Computed values

When V4AuC3 (P63/mmc, No. 194) is calculated with DFT (r2SCAN), the ΔE_f is -0.6 eV/atom.
When BaSr4Zn (P4/mmm) is calculated with DFT (LDA), the ΔE_f is 0.0 eV/atom.
We ran r2SCAN+D3(BJ) on NbTeSe (Cm, No. 8) and found that its ΔE_f is -0.7 eV/atom.
When Bi3ScO6 (R-3, No. 148) is calculated with WC (remark: doubtful: it includes the strain energy of another functional's geometry), the ΔE_f is -1.8 eV/atom.
We ran DFT-PBEsol on Sr2ZnSbP (Ima2) and found that its ΔE_f is -0.9 eV/atom.
We ran PET-MAD-S 1.6 (machine-learned potential) on Ta5Nb4 (Fmmm, No. 69) and found that its ΔE_f is 0.0 eV/atom.
We ran hybrid DFT (HSE06) on BiPO4 (Cmcm) and found that its ΔE_f is -2.0 eV/atom. Experimentally, BiPO4 (monoclinic, P21/c) has a formation enthalpy of -1173 kJ/mol.
When Zr2TiRh3 (Immm, No. 71) is calculated with DFT-PBEsol, the ΔE_f is -0.8 eV/atom.
When a nanosheet of Ge8SeS3Te4 is calculated with DFT (r2SCAN) (remark: doubtful: it includes the strain energy of another functional's geometry), the ΔE_f is 0.0 eV/atom.
When CuAl3 (R-3m, No. 166) is calculated with hybrid DFT (HSE06) (remark: doubtful: it includes the strain energy of another functional's geometry), the ΔE_f is -0.1 eV/atom.
When Cs5AuBr4 (I4/mmm, No. 139) is calculated with SCAN+rVV10 (remark: doubtful: it includes the strain energy of another functional's geometry), the ΔE_f is -1.8 eV/atom.
When RuCo5Al6 (Cmmm, No. 65) is calculated with BEEF-vdW (remark: doubtful: it includes the strain energy of another functional's geometry), the ΔE_f is -0.6 eV/atom.
We ran DFT (r2SCAN) on Rb2Be8As5P (P2/m) and found that its ΔE_f is -0.3 eV/atom.
We ran PET-OMat-S (machine-learned potential) on RuRh4Pt4 (I4/mmm) and found that its ΔE_f is 0.0 eV/atom.
When Ru4Ir4Ni (I4/mmm, No. 139) is calculated with hybrid DFT (HSE06) (remark: doubtful: it includes the strain energy of another functional's geometry), the ΔE_f is 0.0 eV/atom.
We ran DFT-PBEsol on V8O (P42/mnm, No. 136) and found that its ΔE_f is -0.5 eV/atom.
When In6AlP5Sb2 (R3m, No. 160) is calculated with DFT (r2SCAN), the ΔE_f is -0.3 eV/atom.
We ran DFT (r2SCAN) on SrPt2Si (P6222, No. 180) and found that its ΔE_f is -1.1 eV/atom.
When a nanosheet of In3GaTeSe3 is calculated with DFT (r2SCAN), the ΔE_f is -0.6 eV/atom.
We ran DFT (LDA) on ScMnFeB2 (I-4m2) (remark: doubtful: it includes the strain energy of another functional's geometry) and found that its ΔE_f is -0.6 eV/atom.
When Mo3VSe5Te3 (Pm, No. 6) is calculated with r2SCAN-L (remark: doubtful: it includes the strain energy of another functional's geometry), the ΔE_f is -0.5 eV/atom.
We ran DFT (LDA) on Ge3S2I2 (C2/m) (remark: doubtful: it includes the strain energy of another functional's geometry) and found that its ΔE_f is -0.5 eV/atom.
When Cu4ZnCdSi2S4Se4 (P1, No. 1) is calculated with AM05 (remark: doubtful: it includes the strain energy of another functional's geometry), the ΔE_f is -0.4 eV/atom.
When LiBaBi (P63/mmc, No. 194) is calculated with SevenNet-0 (machine-learned potential), the ΔE_f is -0.9 eV/atom.
We ran DFT (LDA) on Hf2PtS2Se4 (Cm) (remark: doubtful: it includes the strain energy of another functional's geometry) and found that its ΔE_f is -1.1 eV/atom.
We ran SG4 on CsPbAs (R3m, No. 160) (remark: doubtful: it includes the strain energy of another functional's geometry) and found that its ΔE_f is -0.3 eV/atom.
When L21 ZrCu2In is calculated with SG4 (remark: doubtful: it includes the strain energy of another functional's geometry), the ΔE_f is -0.3 eV/atom.
When Ba4Ta2O9 (P63/m, No. 176) is calculated with TPSS (remark: doubtful: it includes the strain energy of another functional's geometry), the ΔE_f is -3.0 eV/atom.
We ran DFT (LDA) on Si2GeC2 (Cm) and found that its ΔE_f is 0.1 eV/atom.
We ran RPA@r2SCAN on Ti3VB4 (Cm, No. 8) and found that its ΔE_f is -0.8 eV/atom.
We ran MACE-MPA-0 (machine-learned potential) on MgYScPd3 (I4/mmm, No. 139) and found that its ΔE_f is -0.8 eV/atom.
When Cu4Pd2AuSn (Amm2, No. 38) is calculated with mBEEF (remark: doubtful: it includes the strain energy of another functional's geometry), the ΔE_f is -0.2 eV/atom.